Simulation summary

We ran SevenNet-0 (machine-learned potential) on ordered Hf$_{0.4}$Zr$_{0.6}$N (I4/mmm) and found that its shear modulus (Hill average) is 98.45 GPa, its Young's modulus (Hill average) is 263.4 GPa, its elastic constant C11 is 394.1 GPa, its elastic constant C12 is 247.3 GPa, its elastic constant C13 is 170.8 GPa and its elastic constant C33 is 472.0 GPa.
As measured, FeSi2 (Cmce) has a Young's modulus of 205 GPa. When FeSi$_2$ (C2/m) is calculated with MACE-MPA-0 (machine-learned potential), the shear modulus (Hill average) is 103.9 GPa, the Young's modulus (Hill average) is 254.0 GPa, the energy relative to the Cmce structure is 59.24 meV/atom, the Poisson's ratio (Hill average) is 0.222, the longitudinal speed of sound in a polycrystal is 7.490 km/s and the transverse speed of sound in a polycrystal is 4.477 km/s.
When Cu$_2$HgSnS$_2$Se$_2$ (P1) is calculated with PET-OMat-S (machine-learned potential), the shear modulus (Hill average) is 21.29 GPa, the Young's modulus (Hill average) is 56.62 GPa, the highest zone-centre vibration of the computed cell is 300.1 cm⁻¹, the energy relative to the Fmm2 order is 8.742 meV/atom, the Poisson's ratio (Hill average) is 0.330 and the longitudinal speed of sound in a polycrystal is 3.775 km/s.
We ran PBEsol on Sr$_2$CaNSb (Imma) and found that its shear modulus (Hill average) is 43.86 GPa, its Young's modulus (Hill average) is 103.4 GPa, its highest zone-centre vibration of the computed cell is 400.1 cm⁻¹, its Poisson's ratio (Hill average) is 0.178, its longitudinal speed of sound in a polycrystal is 4.959 km/s and its transverse speed of sound in a polycrystal is 3.103 km/s.